r2SCAN+rVV10 run on a 2-atom Mn cluster on β-Si3N4(10-10) with 4.5 NH2 and 4.5 NH per nm², lowest flat-lying form finished: shortest intracluster Mn–Mn distance = 2.71 Å, closest contact with a surface N atom = 2.17 Å, q_B(cluster) = 0.10 e, μ_spin(cluster), Hirshfeld = 0.3 μB, E_adh (vs. isolated cluster at its as-adsorbed geometry, positive if bound) = 1.43 eV
r2SCAN+rVV10 run on manganese cluster containing 3 atoms, supported on copper(100), most favorable lying-down configuration finished: shortest intracluster Mn–Mn distance = 2.70 Å, closest contact with a surface Cu atom = 2.46 Å, q_B(cluster) = 1.30 e, μ_spin(cluster), Hirshfeld = 4.7 μB, E_adh (vs. isolated cluster at its as-adsorbed geometry, positive if bound) = 7.34 eV